| crystal | space group | system | functional | result |
|---|---|---|---|---|
| TiV2W3N6 | Imm2 | +3% uniaxial strain along [001], other dimensions held | DFT-PBE | density of states N(E) averaged over approximately EF ± 0.4 eV 0.386 states/eV per atom; strain-induced change in total energy 16.05 meV per atom; uniaxial normal stress (compression negative) 17.44 GPa |
| Hf4Ti3C3N4 | I4mm | - | DFT-PBE | density of states N(E) averaged over approximately EF ± 0.4 eV 0.320 states/eV per atom |
| Rh3PtNi2Al6 | P4mm | -2.25% biaxial strain in the (001) plane | AM05 | density of states N(E) averaged over approximately EF ± 0.4 eV 0.359 states/eV per atom; strain-induced change in total energy 5.089 meV per atom; ⟨σ∥⟩ (tension positive) -3.022 GPa |
| trigonal Hf3Zr5N8 | #156 | - | DFT (r2SCAN) | density of states N(E) averaged over approximately EF ± 0.4 eV 0.247 states/eV per atom; energy relative to the P-6m2 ordering with 38% unlike pairs 0.832 meV per atom |